## WN(0001)/trigonal SiO₂(011̄1) stack
r2SCAN+rVV10 with HSE06 band edges results
remark: this method failed a lab check: a barrier's change between two metals on one substrate
Schottky barrier Φ_n: 3.29 eV
Schottky barrier Φ_p: 4.57 eV

## Pd₃B contact to 3C-SiC(110)
r2SCAN results
interface energy E_int: 0.78 J m-2

## MgGeAs₂(001)/MoO₃(100) interface
r2SCAN+rVV10 with HSE06 band edges results
valence band lineup (MgGeAs₂ measured from MoO₃): 2.56 eV
conduction band lineup (MgGeAs₂ measured from MoO₃): 0.87 eV

## vertical GaSe/GaGeTe heterostructure of monolayers
r2SCAN+rVV10 with HSE06 band edges results
remark: this method failed a lab check: barrier for holes
valence band lineup (GaGeTe measured from GaSe): 1.050 eV

## crystalline HfTaC2 on amorphous Al2O3
r2SCAN with HSE06 band edges results
remark: a learned potential made the glass; doubtful
Schottky barrier Φ_p: 4.651 eV

## Co₂B(101)/NdCd(110) stack
r2SCAN+rVV10 results
work of interfacial separation: 3.15 J m-2
shortest film–substrate distance: 2.44 Å
work function difference (Co₂B minus NdCd): 1.12 eV

## Ta₄AlC₃(0001)/LaYO₃(001) stack
r2SCAN+rVV10 results
shortest film–substrate distance: 1.78 Å
potential step due to the interface dipole: 2.65 eV

## a-HfO₂/Re₃Pb interface
r2SCAN results
remark: a learned potential made the glass; this method failed a lab check: effective work function on HfO₂
WF_eff: 4.477 eV

## Ni₂Si contact to Ge(111)
r2SCAN results
interface energy E_int: 1.04 J m-2

## P-4m2 InGaAs2(112) [zincblende (110)] on R-3m Sr2NBr(10-14)
r2SCAN+rVV10 results
work of interfacial separation: 0.73 J m-2
shortest film–substrate distance: 2.24 Å
potential step due to the interface dipole: 2.06 eV

## amorphous Y0.8Si0.2O1.37N0.15 on GaN
r2SCAN results
remark: a learned potential made the glass
density of the dielectric: 4.619 g/cc
electronic contribution to the insulator's dielectric constant: 3.712

## Zn in Ni at 700 K
r2SCAN results
segregation free energy at grain boundaries (ΔF_seg): -0.209 eV
E_seg at the most stable site: -0.260 eV
volume increase per atom of solute in solid solution: 1.908 Å^3

## Al₀.₈₇₅In₀.₁₂₅N/Ga₀.₉₃₇₅In₀.₀₆₂₅N heterojunction, strained to GaN (101̄0)
HSE06 + SOC results
conduction band lineup (Ga0.9375In0.0625N measured from Al0.875In0.125N): -0.655 eV
calculated bandgap of Al0.875In0.125N: 4.139 eV
calculated bandgap of Ga0.9375In0.0625N: 2.991 eV

## AlSb(110)/cubic GeTe(100) stack
r2SCAN+rVV10 results
work of interfacial separation: 0.66 J m-2
shortest film–substrate distance: 2.69 Å
potential step due to the interface dipole: 0.33 eV

## InSe on GeH
r2SCAN+rVV10 with HSE06 band edges results
conduction band lineup (InSe measured from GeH): -0.911 eV

## Pnma PdGe(101) on Fm-3m InTe(100)
r2SCAN+rVV10 results
work of interfacial separation: 1.20 J m-2
shortest film–substrate distance: 2.75 Å
work function difference (PdGe minus InTe): 0.24 eV

## TbAs(100)/Sc₅Ge₃(101̄0) stack
r2SCAN+rVV10 results
work of interfacial separation: 1.82 J m-2
shortest film–substrate distance: 2.69 Å
work function difference (TbAs minus Sc₅Ge₃): 0.83 eV

## I-42d ZnSnP2(110) on I-42d CuInS2(110)
r2SCAN+rVV10 results
work of separation (WoS): 1.64 J m-2
shortest cross-interface distance d_min: 2.23 Å
interface dipole barrier: -0.04 eV

## SnO monolayer contacted by Ti(101̄0)
r2SCAN+rVV10 with HSE06 band edges results
remark: the sheet didn't stay whole; this method failed a lab check: a barrier's change between two contacts, against spectra
Schottky barrier Φ_n: 2.017 eV
Schottky barrier Φ_p: 1.971 eV

## TaNi₃(010)/cubic CdS(110) stack
r2SCAN+rVV10 results
remark: this method failed a lab check: work of separation
work of interfacial separation: 2.25 J m-2

## Sb₂Te₃ monolayer contacted by Pt(111)
r2SCAN+rVV10 results
rigid work of separation: 1.689 J m-2
vertical separation d_z at the interface: 2.287 Å
work function Φ of the contact: 5.824 eV
VL shift on addition of the two-dimensional layer: -1.188 eV

## AlGaAs₂(100) [zincblende (110)]/InGaAs₂(100) [zincblende (110)] interface
r2SCAN+rVV10 with dielectric-dependent hybrid r2SCAN band edges results
remark: not checked against measurements
valence band lineup (AlGaAs₂ measured from InGaAs₂): -0.47 eV
conduction band lineup (AlGaAs₂ measured from InGaAs₂): 0.79 eV

## CuGaSe₂(110)/AlAs(110) stack
r2SCAN+rVV10 results
work of separation (WoS): 1.51 J m-2
shortest cross-interface distance d_min: 2.35 Å
interface dipole barrier: 0.06 eV

## TiPt₈ contact to 4H-SiC(0001)
r2SCAN with HSE06 band edges results
remark: this method failed its lab check
Schottky barrier Φ_n: 1.85 eV
Schottky barrier Φ_p: 1.29 eV